Cu2HfSeS2 (C2/m) by hybrid DFT (HSE06) => theoretical smallest direct band-gap energy E<sub>g</sub>,dir 1.56 eV, theoretical band-gap energy (incl. SOC) 1.47 eV, theoretical minimum vertical band gap in the presence of SOC 1.56 eV
IrGaCa<sub>2</sub>O<sub>6</sub> (P2<sub>1</sub>/c) by hybrid DFT (HSE06) => theoretical smallest direct band-gap energy E<sub>g</sub>,dir 1.48 eV
LaSbS3 (P21/c) by hybrid DFT (HSE06) => theoretical smallest direct band-gap energy E<sub>g</sub>,dir 2.51 eV, theoretical band-gap energy (incl. SOC) 2.24 eV, theoretical minimum vertical band gap in the presence of SOC 2.48 eV
Pu<sub>3</sub>K<sub>4</sub>RbO<sub>12</sub> (Im-3m) by DFT (r2SCAN) => theoretical smallest direct band-gap energy E<sub>g</sub>,dir 0.61 eV, theoretical band-gap energy (incl. SOC) 0.18 eV
YbCaCs<sub>2</sub>P<sub>2</sub> (P-4m2) by hybrid DFT (HSE06) => theoretical smallest direct band-gap energy E<sub>g</sub>,dir 1.50 eV, theoretical band-gap energy (incl. SOC) 0.90 eV, theoretical minimum vertical band gap in the presence of SOC 0.93 eV
NH<sub>4</sub>SCN (P2<sub>1</sub>/c) by hybrid DFT (HSE06) => theoretical smallest direct band-gap energy E<sub>g</sub>,dir 5.54 eV, theoretical band-gap energy (incl. SOC) 5.46 eV
ZrFeF<sub>6</sub> (Immm) by hybrid DFT (HSE06) => theoretical smallest direct band-gap energy E<sub>g</sub>,dir 3.82 eV
ZnTlRb<sub>2</sub>Cl<sub>5</sub> (I4/mcm) by r2SCAN+rVV10 => theoretical smallest direct band-gap energy E<sub>g</sub>,dir 4.49 eV, theoretical band-gap energy (incl. SOC) 4.02 eV
Li<sub>2</sub>RbBr<sub>2</sub>Cl (Cmcm) by hybrid DFT (HSE06) => theoretical smallest direct band-gap energy E<sub>g</sub>,dir 5.87 eV, theoretical band-gap energy (incl. SOC) 5.73 eV
SnMgCu<sub>2</sub>Te<sub>4</sub> (Pmn2<sub>1</sub>) by r2SCAN+rVV10 => theoretical smallest direct band-gap energy E<sub>g</sub>,dir 0.49 eV, theoretical band-gap energy (incl. SOC) 0.32 eV
AlMgLiF<sub>6</sub> (P321) by hybrid DFT (HSE06) => theoretical smallest direct band-gap energy E<sub>g</sub>,dir 10.38 eV, theoretical band-gap energy (incl. SOC) 10.38 eV
AgZnF3 (Cmcm) by hybrid DFT (HSE06) => theoretical smallest direct band-gap energy E<sub>g</sub>,dir 3.80 eV, theoretical band-gap energy (incl. SOC) 3.43 eV, theoretical minimum vertical band gap in the presence of SOC 3.67 eV
ZrNp<sub>3</sub>Rb<sub>3</sub>S<sub>8</sub> (R-3m) by hybrid DFT (HSE06) => theoretical smallest direct band-gap energy E<sub>g</sub>,dir 0.95 eV
SnCd<sub>3</sub>Rb<sub>2</sub>P<sub>4</sub> (Cm) by hybrid DFT (HSE06) => theoretical smallest direct band-gap energy E<sub>g</sub>,dir 0.12 eV, theoretical band-gap energy (incl. SOC) 0.12 eV, theoretical minimum vertical band gap in the presence of SOC 0.12 eV
AlCuFrF<sub>6</sub> (Imma) by hybrid DFT (HSE06) => theoretical smallest direct band-gap energy E<sub>g</sub>,dir 4.68 eV, theoretical band-gap energy (incl. SOC) 4.64 eV
C<sub>12</sub>H<sub>32</sub>O<sub>22</sub>Yb<sub>2</sub> (P-1) by hybrid DFT (HSE06) => theoretical smallest direct band-gap energy E<sub>g</sub>,dir 4.90 eV
MgZrS3 (P21/m) by hybrid DFT (HSE06) => theoretical smallest direct band-gap energy E<sub>g</sub>,dir 1.89 eV, theoretical band-gap energy (incl. SOC) 1.88 eV
PuPbNa<sub>2</sub>Cl<sub>8</sub> (P2/m) by r2SCAN+U => theoretical smallest direct band-gap energy E<sub>g</sub>,dir 0.49 eV, theoretical band-gap energy (incl. SOC) 0.52 eV
barium indium niobate (P4/mmm) by hybrid DFT (HSE06) => theoretical smallest direct band-gap energy E<sub>g</sub>,dir 2.76 eV, theoretical band-gap energy (incl. SOC) 1.27 eV
C<sub>4</sub>H<sub>17</sub>N<sub>8</sub>O<sub>4</sub>PS<sub>2</sub> (P-1) by hybrid DFT (HSE06) => theoretical smallest direct band-gap energy E<sub>g</sub>,dir 4.24 eV, theoretical band-gap energy (incl. SOC) 4.18 eV
LaNbNi2Sn2 (Pmn21) by hybrid DFT (HSE06) => theoretical smallest direct band-gap energy E<sub>g</sub>,dir 0.52 eV, theoretical band-gap energy (incl. SOC) 0.34 eV, theoretical minimum vertical band gap in the presence of SOC 0.43 eV
CrAgSrTe<sub>3</sub> (P2<sub>1</sub>/m) by hybrid DFT (HSE06) => theoretical smallest direct band-gap energy E<sub>g</sub>,dir 0.48 eV
Ag2BAsS4 (Pmn21) by hybrid DFT (HSE06) => theoretical smallest direct band-gap energy E<sub>g</sub>,dir 2.05 eV, theoretical band-gap energy (incl. SOC) 1.94 eV
WCaRa<sub>2</sub>O<sub>6</sub> (Fm-3m) by hybrid DFT (HSE06) => theoretical smallest direct band-gap energy E<sub>g</sub>,dir 4.29 eV, theoretical band-gap energy (incl. SOC) 4.25 eV, theoretical minimum vertical band gap in the presence of SOC 4.28 eV
Ag<sub>2</sub>BaSiSe<sub>3</sub>S (P1) by GW (G0W0 from r2SCAN) => theoretical smallest direct band-gap energy E<sub>g</sub>,dir 1.96 eV, quasiparticle weight at the valence band maximum 0.78, renormalisation factor Z at the conduction-band minimum 0.80, theoretical band-gap energy (incl. SOC) 1.57 eV, theoretical minimum vertical band gap in the presence of SOC 1.95 eV
SnSrTl<sub>2</sub>Cl<sub>6</sub> (R3) by hybrid DFT (HSE06) => theoretical smallest direct band-gap energy E<sub>g</sub>,dir 4.00 eV, theoretical band-gap energy (incl. SOC) 3.86 eV, theoretical minimum vertical band gap in the presence of SOC 3.86 eV
Mn5V4O12 (C2/c) by hybrid DFT (HSE06) => theoretical smallest direct band-gap energy E<sub>g</sub>,dir 1.95 eV
C4H4ClNOS (P21/c) by hybrid DFT (HSE06) => theoretical smallest direct band-gap energy E<sub>g</sub>,dir 4.30 eV, theoretical band-gap energy (incl. SOC) 4.16 eV
Np<sub>2</sub>PON (P3m1) by hybrid DFT (HSE06) => theoretical smallest direct band-gap energy E<sub>g</sub>,dir 1.52 eV
NiCuS<sub>4</sub> (C2/c) by hybrid DFT (HSE06) => theoretical smallest direct band-gap energy E<sub>g</sub>,dir 0.52 eV
Fe<sub>2</sub>TlRbBr<sub>8</sub> (P-1) by hybrid DFT (HSE06) => theoretical smallest direct band-gap energy E<sub>g</sub>,dir 3.01 eV, theoretical band-gap energy (incl. SOC) 2.92 eV
MnAs2S4 (C2/m) by hybrid DFT (HSE06) => theoretical smallest direct band-gap energy E<sub>g</sub>,dir 1.72 eV